DFT-r2SCAN predicts that thortveitite (scandium disilicate) (C2/m) has a computed minimum direct band gap of 5.131 eV.

r²SCAN+D4 gives Al₄In₃P₄As₃ (R3m) (at 2 GPa) a computed minimum direct band gap of 1.599 eV.

DFT-PBEsol predicts that SrSF (C2/m) has a computed minimum direct band gap of 2.723 eV.

DFT-HSE06 gives MgZn2As2 (P-3m1) (on the lattice of MgZn2P2) a computed minimum direct band gap of 1.915 eV.

DD-r²SCANH predicts that LiZrPtGa (F-43m) has a computed minimum direct band gap of 2.301 eV.

DFT-r2SCAN predicts that CdPb₂O₂I₂ (C2/m) has a computed minimum direct band gap of 2.774 eV.

HISS gives Al₃GaInP₅ (Imm2) (-0.5% biaxial strain in the (001) plane) a computed minimum direct band gap of 2.633 eV.

DFT (LDA) predicts that ordered Cs₁.₅Li₁.₅Sb (R3̄m) has a computed minimum direct band gap of 1.444 eV.

HISS gives HfSnS₂Se₂ (C2) a computed minimum direct band gap of 1.738 eV.

mBJ predicts that BiMoN3 (Cmcm) (-3% biaxial strain in the (001) plane) has a computed minimum direct band gap of 1.474 eV.

DD-r²SCANH predicts that Al₂K₂Se₃Te (C2) has a computed minimum direct band gap of 4.370 eV.

DD-r²SCANH gives ordered Sc₀.₅Ga₀.₅N (Cm) a computed minimum direct band gap of 3.384 eV.